{"formula": "hexagonal lanthanum oxide", "case": "zirconium-for-lanthanum substitution neighboring a nitrogen-for-oxygen substitution, charge +1, spin 1/2, on the O site with 6 La at a mean 2.73 Å, about C1 symmetry, nucleus: Zr with 5 O at 2.05 to 2.22 Å and 1 N at 2.34 Å, part of the defect, 2.34 Å from the atom with the most spin", "xc": "r²SCAN on HSE06 geometries", "remark": "this charge is never the stable one; the isotropic part is numerically unsure by about 3 MHz; the isotropic part lacks core polarization; in a test radical the isotropic part was over 25% off the all-electron value", "⁹¹Zr Fermi contact term A_iso [MHz]": 9.62}